First-principles data

| Crystal | Symmetry | System | Functional | Frequency below which phonons contribute 50% of κ<sub>L</sub> in 100 nm grains [cm⁻¹] | Frequency below which phonons contribute 90% of κ<sub>L</sub> in 100 nm grains [cm⁻¹] |
|---|---|---|---|---|---|
| Cl7 Cs1 Ti2 | P2/c | evaluated at temperature T = 300 K | r2SCAN+U+rVV10 | 38 | 230 |
| Ca2MgN2 | P21/c | at 300 K | r²SCAN | 82 | 219 |
| Nb3 Sb2 Te5 | I-43m | evaluated at temperature T = 600 K | r²SCAN | 59 | 114 |
| Ag2Ga2GeO6 | C2/m | at 600 K | r²SCAN | 97 | 255 |
| antiperovskite Mg<sub>3</sub>BiN | - | evaluated at temperature T = 300 K | r²SCAN | 92 | 312 |
| La1 O8 Rb1 W2 | C2/m | evaluated at temperature T = 300 K | r²SCAN | 51 | 249 |
| Ba2 H6 Mg1 | P-3m1 | evaluated at temperature T = 300 K | r²SCAN | 65 | 106 |
| Ag1 Mn1 O2 | C2/m | evaluated at temperature T = 600 K | r2SCAN+U | 117 | 359 |
| Sr2CrPaS6 | P21/c | at 600 K | r²SCAN | 46 | 113 |
| TcO2 | P21/c | at 600 K | r²SCAN | 129 | 277 |
| CrSbO5 | C2/c | at 300 K | r2SCAN+U | 76 | 200 |
| In2 O6 Te1 | Pnnm | evaluated at temperature T = 300 K | r²SCAN | 78 | 164 |
| atacamite (Cu<sub>2</sub>(OH)<sub>3</sub>Cl) | - | evaluated at temperature T = 300 K | r²SCAN | 62 | 167 |
| Eu1 Li1 O2 | Pnma | evaluated at temperature T = 300 K | r²SCAN | 69 | 179 |
| Sc4GeTe4 | C2/m | at 600 K | r2SCAN+rVV10 | 56 | 117 |
| Dy1 Rb1 S2 | R-3m | evaluated at temperature T = 600 K | r2SCAN+rVV10 | 61 | 116 |
| Cu2 O4 Zn1 | R3m | evaluated at temperature T = 300 K | r²SCAN | 89 | 226 |
| CrVO3 | R3c | at 300 K | r2SCAN+U | 156 | 298 |
| Hf1 N1 O3 Ta1 | P2<sub>1</sub> | evaluated at temperature T = 600 K | r²SCAN | 92 | 324 |
| Ho2 O2 Se1 | P-3m1 | evaluated at temperature T = 300 K | r²SCAN | 96 | 154 |
| Ba3 Hf2 O9 Ti1 | P-3m1 | evaluated at temperature T = 300 K | r²SCAN | 109 | 282 |
| As4 Hf1 Pd4 Ti1 Zr1 | Pm | evaluated at temperature T = 300 K | r²SCAN | 49 | 92 |
| Cu2 Mg1 S3 Se1 Si1 | Cm | evaluated at temperature T = 300 K | r²SCAN | 50 | 138 |
| Al1 Mg1 Rh1 Ti1 | F-43m | evaluated at temperature T = 300 K | r²SCAN | 101 | 226 |